Computed values

Ti incorporated on the vanadium sublattice (Ti(V)) (site 1 of 2) in V4MoRh5 (space group P4/mmm, No. 123) (Ti doping level: 25%) was studied in AM05, where its electronic DOS in a window of about ±0.4 eV centered on the Fermi energy equals 1.052 states/eV per atom.
Within r2SCAN+rVV10, a neutral Sr vacancy (VSr) in Sr3PtGa3Ge2 (space group P31m, No. 157) (27-atom cell, μ_i = μ_i(pure element)) is found to have a formation enthalpy of 3.09 eV.
Within r2SCAN, a Hf3N(11-20) slab (space group P6322, No. 182) (13.8 Å thick) is found to have an average distance from each atom to its closest neighbor of 2.194 Å, a slab thickness d between the centres of the outermost atoms of 12.61 Å and a closest atom–atom distance of 2.062 Å.
a Pd4Te(001) slab (space group P-421c, No. 114) (14.4 Å thick) was studied in r2SCAN+SOC (remark: doubtful: it includes the strain energy of another functional's geometry), where its surface energy per unit area equals 1.14 J/m².
a Sr2Sb2Te(101) slab (space group I4/mmm, No. 139) (12.5 Å thick) was studied in r2SCAN+SOC, where its surface energy per unit area equals 0.37 J/m².
The (010) surface of MgCdSSe (space group Pmc21) (7.2 Å film) was studied in r2SCAN, where its VBM depth below vacuum equals 6.39 eV.
a Zr2AuAl2(100) slab (space group P4/mbm, No. 127) (9.8 Å thick) was studied in PBEsol, where its electronic DOS in a window of about ±0.2 eV centered on the Fermi energy equals 0.700 states/eV per atom.
Se incorporated on the Te sublattice (SeTe) in Ag2CdSnTe4 (space group I-42m, No. 121) (1/16 substitution) was studied in evGW0@r2SCAN, where its calculated max. energy gap near E_F equals 0.365 eV and its calculated energy of the lowest unoccupied state relative to the highest occupied state equals 0.365 eV.
Within PBEsol, a (110) film of Ti2NbSb (about 10 Å thick (on the ordered crystal's own axes), with P for the outermost Sb) is found to have a work function φ of 4.09 eV.
As substituting for P (3-fold site) in BaP3 (space group C2/m) (1 in 24) was studied in HSE06, where its calculated max. energy gap near E_F equals 1.194 eV and its calculated energy of the lowest unoccupied state relative to the highest occupied state equals 1.194 eV.
Within PBEsol, the (11-20) surface of corundum-type V2O3 (space group R-3c) (9.5 Å film) is found to have an electronic DOS in a window of about ±0.2 eV centered on the Fermi energy of 0.509 states/eV per atom, a degree of spin polarisation around E_F of 34.21 % and a maximum atom-resolved spin moment of 1.008 Bohr magnetons.
Within r2SCAN, B incorporated on the N sublattice (BN) in CaNiN (space group P42/mmc, No. 131) (1/8 substitution) is found to have an energy of substitution of 2.49 eV.
Within HSE06, a ZrAgAl(110) slab (space group Cmcm, No. 63) (9.1 Å thick) (remark: doubtful: it includes the strain energy of another functional's geometry) is found to have a surface energy per unit area of 1.81 J/m².
Within r2SCAN+D3(BJ), W2S3Te (space group P2/m, No. 10) is found to have a hole conductivity effective mass (directional harmonic mean) of 0.787 m_e, an isotropic shear modulus μ (Hill approximation) of 39.27 GPa, a Young's modulus (Voigt–Reuss–Hill average) of 95.30 GPa and a Hill-averaged Poisson ratio of 0.213.
Within r2SCAN+D3(BJ), a RbLuO2(11-20) slab (space group P63/mmc, No. 194) (8.5 Å thick) is found to have a calculated VBM–CBM gap of 2.15 eV.
Within HSE06, a neutral S-on-Br antisite in a sheet of ZrS2Br2 (30-atom cell) (remark: doubtful) is found to have a VBM depth below vacuum of 6.74 eV.
The (001) surface of Ag2CuIn4 (space group C2/m) (16.2 Å film) was studied in HSE06, where its work function φ equals 4.04 eV.
Within HSE06, a NiBi3(010) slab (space group Pnma, No. 62) (6.1 Å thick) (remark: doubtful: it includes the strain energy of another functional's geometry) is found to have a surface energy per unit area of 0.46 J/m².
Ru4Rh3Ni (space group P-6m2, No. 187) was studied in r2SCAN, where its lattice parameter a equals 2.696 Å, its lattice parameter c equals 16.88 Å, its ρ equals 12.06 g/cm^3, its average distance from each atom to its closest neighbor equals 2.594 Å and its closest atom–atom distance equals 2.565 Å.
Within PBEsol, a (0001) film of Mg3La (ca. 8 Å thick, outermost lanthanum exchanged for cadmium) is found to have a work function φ of 3.44 eV.
a LuNi(010) slab (space group Pnma, No. 62) (4.0 Å thick) was studied in HSE06, where its calculated VBM–CBM gap equals 0.00 eV.
Within optPBE-vdW, a Sr6PtBi2(10-10) slab (space group P-62m, No. 189) (22.9 Å thick) is found to have an electronic DOS in a window of about ±0.2 eV centered on the Fermi energy of 0.728 states/eV per atom.
Within LDA, a sheet of HPbOI (space group C2/m, No. 12) (3 ML) is found to have a VBM depth below vacuum of 5.97 eV.
Within LDA, the (11-20) surface of Ni2CuAl2 (space group R3m) (9.3 Å film) is found to have a work function φ of 4.50 eV.
Within PBEsol, a neutral O vacancy (4-fold site) in CsFeMo2O8 (space group P-3) (36-atom cell) (remark: not the ground state; doubtful) is found to have a net spin magnetic moment per cell of 13 Bohr magnetons.
Si incorporated on the Al sublattice (SiAl) in Ti2AgAl3 (space group R-3m, No. 166) (1/12 substitution) was studied in r2SCAN+D3(BJ) (remark: doubtful: it includes the strain energy of another functional's geometry), where its energy of substitution equals 0.07 eV.
Within r2SCAN, a Cr4AlGeC2(11-20) slab (space group P-6m2, No. 187) (7.1 Å thick) (remark: doubtful) is found to have an electronic DOS in a window of about ±0.2 eV centered on the Fermi energy of 0.449 states/eV per atom, a degree of spin polarisation around E_F of 45.12 % and a maximum atom-resolved spin moment of 2.575 Bohr magnetons.
Within r2SCAN, Sr incorporated on the Ba sublattice (SrBa) in BaSbAs (space group P21/m, No. 11) (1/8 substitution) is found to have an energy of substitution of 0.29 eV.
Ti2IrRh5 (space group I4/mmm, No. 139) was studied in optPBE-vdW, where its formation enthalpy equals -0.65 eV per atom.
A neutral interstitial N atom (N(i)) in CaLa2Zn (space group P4/mmm, No. 123) (32-atom cell, μ_i = μ_i(pure element)) was studied in r2SCAN+SOC, where its formation enthalpy equals -2.83 eV.
Within HSE06, keatite (SiO2) (space group P43212) is found to have a calculated max. energy gap near E_F of 7.562 eV and a calculated energy of the lowest unoccupied state relative to the highest occupied state of 7.562 eV. Measurements on SiO2 (amorphous, fused silica) find a band gap of 9.0 eV (298 K).
Within PET-MAD-S 1.6+D3(BJ) (machine-learned potential), In2Ga2S3Se3 (space group R3, No. 146) is found to have a single-crystal elastic constant C44 of 7.52 GPa and a Hill-averaged Poisson ratio of 0.408.